Crystal, System, Theory, Si–H bond distance in the adsorbate [Å], Si–Cl bond distance in the adsorbate [Å]
SiH3Cl adsorbed on Ni-terminated δ-Ni2Si(100) (axes b < a < c) precovered with 13.4 Si per nm², 1.05 nm² cell, rev-vdW-DF2, 1.49, 2.08